According to PBEsol, the calcium zinc selenide Ca2Zn3Se5 (space group R3m) (remark: without LO-TO splitting) has a highest zone-center phonon of 277 cm⁻¹.

At the r2SCAN+SOC level, the silver cadmium aluminum sulfide AgCdAlS3 (space group Cm) shows a volume of 22.6 Å³ per atom.

According to HSE06, HfPd5 (space group Cmmm) has a volume of 15.6 Å³ per atom.

According to SG4, Rb2I2Br3Cl (space group R3m) has a formation energy of -1.04 eV per atom.